Simulation summary

We ran PBEsol on orthorhombic Re5Fe [Cmmm, orthorhombic] (with the lattice vectors of Mn5Fe) (remark: doubtful: two programs disagree under PBEsol) and found that its DOS within ~0.2 eV of EF is 0.729 states/eV per atom.
When tetragonal IrAl8 [I4/mmm, tetragonal] is calculated with WC, the DOS within ~0.2 eV of EF is 0.443 states/eV per atom.
We ran HSE06 on CaLaPd2As2 [P-3m1] and found that its DOS within ~0.2 eV of EF is 0.194 states/eV per atom.
When MgNiGa [I4mm] is calculated with HSE06, the DOS within ~0.2 eV of EF is 0.266 states/eV per atom and the mean carrier speed at the Fermi energy is 8.305 10⁵ m/s.
We ran AM05 on hexagonal Sc3CoGa3Ge2 [P-62m, hexagonal] (-1.5% uniaxial deformation along [1-100]) and found that its DOS within ~0.2 eV of EF is 0.316 states/eV per atom.
When tetragonal Y2OsPt3Si4 [P-4m2, tetragonal] is calculated with PBEsol, the DOS within ~0.2 eV of EF is 0.322 states/eV per atom, the GH is 76.61 GPa, the Hill Young's modulus EH is 201.5 GPa, the elastic stiffness c11 is 282.5 GPa, the elastic stiffness c12 is 124.8 GPa and the elastic stiffness c13 is 138.2 GPa.
When CsCl-type PdAl is calculated with optB88-vdW, the DOS within ~0.2 eV of EF is 0.321 states/eV per atom and the mean carrier speed at the Fermi energy is 10.50 10⁵ m/s.
When Ti3Co2Au3 [P-62m] is calculated with PBEsol, the DOS within ~0.2 eV of EF is 0.760 states/eV per atom.
We ran PBEsol on rhombohedral Ti2Ru5 [R-3m, rhombohedral] (remark: doubtful: it relaxed to a cell whose proportions differ from the given one's by over 8%) and found that its DOS within ~0.2 eV of EF is 1.478 states/eV per atom.
We ran mBEEF on tetragonal TaRuCo2 [I4/mmm, tetragonal] (under biaxial strain of +1.6% in the (001) plane) and found that its DOS within ~0.2 eV of EF is 0.722 states/eV per atom and its mean carrier speed at the Fermi energy is 3.269 10⁵ m/s.
When trigonal PtAuSb2 [P-3m1, trigonal] is calculated with PBEsol, the DOS within ~0.2 eV of EF is 0.436 states/eV per atom and the mean carrier speed at the Fermi energy is 6.711 10⁵ m/s.
When tetragonal Mo4Cr [I4/m, tetragonal] is calculated with r2SCAN, the DOS within ~0.2 eV of EF is 0.623 states/eV per atom.
When Ca3Ga4Si2 [C2/m] (+1% uniaxial strain along [100]) is calculated with r2SCAN, the DOS within ~0.2 eV of EF is 0.265 states/eV per atom, the E(ε) − E(0) is 0.506 meV/atom and the σ_uniaxial (tensile > 0) is 0.854 GPa.
We ran optB88-vdW on TiSSe [Cm] and found that its DOS within ~0.2 eV of EF is 0.550 states/eV per atom.
When hexagonal Pd2Si [P-62m, hexagonal] (under biaxial strain of -1% in the (10-10) plane) is calculated with HSE06, the DOS within ~0.2 eV of EF is 0.162 states/eV per atom, the E(ε) − E(0) is 1.611 meV/atom and the average in-plane stress (tensile positive) is -1.935 GPa.
We ran LDA+SOC on hexagonal Hf3RhFe2Al3 [P-62m, hexagonal] and found that its DOS within ~0.2 eV of EF is 0.783 states/eV per atom.